| Compound | Space group | Method | m_h* (harmonic average over directions) [mₑ] | Median ħω of optical transitions [eV] |
|---|---|---|---|---|
| CdScCsS3 | No. 63 | SOGGA | 0.571 | 5.198 |